Computed values

At the HSE06 on r2SCAN geometries level, an O atom (bonded to 1 In and 2 Ga; 3.94 Å from the defect) at an O vacancy with two H 2.1 and 4.1 Å away (charge +2; as one H on metal and a hydroxyl; the missing O was bonded to 1 In and 2 Ga; the metals nearest to the vacant site are Ga at 2.4 Å, In at 2.5 Å, Ga at 2.6 Å, In at 3.2 Å and In at 3.3 Å) in amorphous In-Ga-Zn oxide (In:Ga:Zn = 3:2:1) (remark: such values missed their lab check; a learned potential made the glass) shows a ¹⁷O quadrupole coupling C_Q (eQV_zz/h) of 6.32 MHz.